Simulation summary

## TaNbAsSb [Pmm2]
hybrid DFT (HSE06) results
remark: without LO-TO splitting
highest Γ-point phonon frequency: 264 cm-1

## A15 V₃Pt [Pm-3n, no. 223], [110] axis strained by +1.5%, remaining dimensions unchanged
WC results
density of states within about 0.2 eV of the Fermi energy: 1.478 states/eV per atom

## MnBeZn2O4 [I-42m], -2.4% uniaxial strain along [110], other dimensions held
hybrid DFT (HSE06) results
remark: without LO-TO splitting
highest Γ-point phonon frequency: 694 cm-1

## CsRb2K3TeS2Se3 [P1]
DFT (r2SCAN) results
electron effective mass: 0.41 m0

## Pb₅S₂Se₂Te [R3m, no. 160], uniaxially strained by -2% along [0001]
DFT-PBEsol results
remark: without LO-TO splitting
highest Γ-point phonon frequency: 217 cm-1

## Cs₃K₃TeS₂Se₃ [R3, no. 146]
hybrid DFT (HSE06) results
highest Γ-point phonon frequency of the simulation cell: 379.7 cm-1

## SrTiF6 [R-3m], -1.5% biaxial strain in the (0001) plane
SOGGA results
remark: without LO-TO splitting
highest Γ-point phonon frequency: 629 cm-1

## Cr2P2O7 [C2/m]
DFT (r2SCAN) results
remark: not the ground state
⟨d_NN⟩ (Cr site, 6-fold coordination): 2.246 Å

## In2GaN2As [P3m1], +1.5% shear strain between [1-100] and [11-20]
MACE-MPA-0 (machine-learned potential) results
lowest optical phonon frequency at Γ (imaginary shown as negative): 56.19 cm-1

## Pd5PtCu2 [I4/mmm]
hybrid DFT (HSE06) results
ΔH_f: -0.1 eV/atom

## Ba₆CoNi₂Ge₃ (barium cobalt nickel germanide) [Cm, no. 8]
DFT (r2SCAN) results
remark: doubtful
cell volume per atom: 36 A^3/atom

## brownmillerite Sr₂In₂O₅ [Ima2, no. 46], uniaxially strained by +0.8% along [100]
hybrid DFT (HSE06) results
theoretical band gap E_g: 2.3 eV

## YHfIr2 [P4/mmm]
DFT (r2SCAN) results
ΔH_f: -1.0 eV/atom

## Y₂HfZrN₂O₄ [C2, no. 5]
DFT-PBEsol results
bulk modulus K: 178 GPa

## Mg₂SiGeAs₄ [I-4, no. 82]
PET-OMat-S (machine-learned potential) results
remark: without LO-TO splitting
highest Γ-point phonon frequency: 367 cm-1

## KGaPH [P3m1, no. 156]
SOGGA11-X results
cell volume per atom: 20 A^3/atom